Simulation summary

We ran DFT (PBEsol) on Fe7Cr6 (R-3m) (-1% biaxial strain in the (0001) plane) and found that its DOS near E<sub>F</sub> (about ±0.4 eV) is 1.338 states/eV per atom, its degree of spin polarisation around E<sub>F</sub> is 0.44 %, its maximum site-projected spin moment is 0.726 μB, its total energy per atom referenced to zero strain is 3.791 meV per atom and its mean in-plane stress (negative in compression) is -5.877 GPa. When aluminum orthoarsenate (AlAsO<sub>4</sub>) (No. 1) is calculated with DD-r2SCANH, the calculated E<sub>gap</sub> is 5.82 eV. When PbInRh<sub>4</sub>La<sub>4</sub> (No. 12) (constrained to the La<sub>4</sub>Rh<sub>4</sub>InGa lattice) is calculated with optPBE-vdW, the DOS near E<sub>F</sub> (about ±0.2 eV) is 0.846 states/eV per atom. When ScHI2 (R3m) (+1.5% shear strain between [1-100] and [0001]) is calculated with r2SCAN+D3(BJ) (remark: doubtful: the result may have an error that comes from the set-up or the analysis), the electron effective mass is 1.06 m0. When Al<sub>4</sub>Ir<sub>6</sub>Rh<sub>3</sub>Ag<sub>3</sub> (No. 8) (P = 8 GPa) is calculated with HSE06 hybrid DFT, the calculated E<sub>gap</sub> is 0.00 eV. We ran MACE-MPA-0 (machine-learned potential) on LaLuPBi (No. 160) and found that its E<sub>form</sub> is -1.20 eV/atom. When SnPbCu<sub>2</sub>SeTe<sub>3</sub> (No. 40) is calculated with DFT-LDA (remark: doubtful: it includes the strain energy of another functional's geometry), the E<sub>form</sub> is -0.07 eV/atom. When CoW<sub>2</sub>Ta<sub>2</sub> (No. 139) is calculated with DFT-LDA (remark: not the ground state; doubtful), the mean atomic volume is 15.1 Å³/atom. When NdGdO<sub>2</sub> (No. 166) is calculated with rMS-RPBEl, the DOS near E<sub>F</sub> (about ±0.2 eV) is 0.606 states/eV per atom, the average Fermi velocity is 3.566 10⁵ m/s, the degree of spin polarisation around E<sub>F</sub> is 27.77 % and the maximum site-projected spin moment is 6.837 μB. We ran PBEsol+U on Ti<sub>2</sub>LaKO<sub>6</sub> (No. 38) (space group Cm before optimization) and found that its calculated E<sub>gap</sub> is 2.24 eV. We ran HSE06 hybrid DFT on Ta<sub>5</sub>C<sub>3</sub>P<sub>2</sub> (No. 166) and found that its E<sub>form</sub> is -0.84 eV/atom. When Ti<sub>2</sub>Si<sub>2</sub>CrC<sub>5</sub> (No. 156) is calculated with r2SCAN meta-GGA, the density is 3.753 g/cc, the mean distance to the closest neighbouring atom is 1.937 Å, the a is 3.190 Å, the lattice parameter c is 13.25 Å and the mean distance between the chromium site and the 4 closest atoms is 1.963 Å. When Nb<sub>9</sub>Cr (No. 123) is calculated with r2SCAN meta-GGA, the density is 8.527 g/cc, the mean distance to the closest neighbouring atom is 2.805 Å, the a is 3.244 Å, the lattice parameter c is 16.44 Å and the mean distance between the chromium site and the 8 closest atoms is 2.732 Å. When ordered Cd<sub>0.375</sub>Zn<sub>0.625</sub>Te (No. 160) (P = 1.5 GPa) is calculated with r2SCAN meta-GGA, the mean atomic volume is 30.1 Å³/atom. When InCu<sub>2</sub>AgPd<sub>2</sub> (No. 187) (P = 12 GPa) is calculated with r2SCAN meta-GGA, the DOS near E<sub>F</sub> (about ±0.2 eV) is 0.331 states/eV per atom. We ran B1WC on Na2AgAsS4 (I-4) and found that its calculated smallest valence-to-conduction band gap at the same k-point is 2.450 eV.